Q: What does GGA-PBEsol give for a neutral B-on-N antisite defect (next to 1 B) in GaAl₆BN₈ (F-43m) (32-atom simulation cell, with respect to the elemental phases)?
A: The defect formation energy is 5.75 eV.

Task: estimate the GGA-PBEsol result for the (101) surface of BaPt2Al2 (I4/mmm) (8.0 Å film).
Answer: work function 4.17 eV

Q: What does PET-OMat-S (machine-learned potential) give for a neutral P monovacancy in Ga₃BN₃P (P3m1) (32-atom simulation cell, with respect to the elemental phases)?
A: The defect formation energy is 3.36 eV.

Q: What does BEEF-vdW give for ordered Sn₀.₅Ge₀.₅As₂Te₄ (C2/m)?
A: The volume is 30.4 Å³/atom.

Q: What does BEEF-vdW give for the (010) surface of Mg6InBi5 (P-1) (6.5 Å film)?
A: The work function is 4.17 eV.

Q: What does r²SCAN give for Ga replacing Si (site 3 of 5) in ordered Sn₀.₁₈₇₅Si₀.₃₁₂₅Ge₀.₅ (Pm) (1 in every 10 substituted)?
A: The lattice constant a is 7.058 Å, the lattice constant b is 4.061 Å, the lattice constant c is 13.60 Å, the mean distance from the doped site to its 4 nearest neighbours is 2.457 Å and the change in volume per atom is 0.230 %.

Task: estimate the MACE-MPA-0+D3(BJ) (machine-learned potential) result for a neutral Nb vacancy (site 6 of 6) in Nb8As3P5 (Amm2) (32-atom cell, from the pure elements).
Answer: defect formation energy 3.33 eV

Q: What does HSE give for ordered Cd₀.₄Zn₀.₆O (R-3m)?
A: The calculated widest gap near the Fermi level is 1.690 eV and the calculated gap between filled and empty levels is 1.690 eV.
In the lab, Cd0.4Zn0.6O (alloy, wurtzite, P63mc) shows an optical gap of 2.95 eV (direct, electrodeposited polycrystalline film, optical transmission).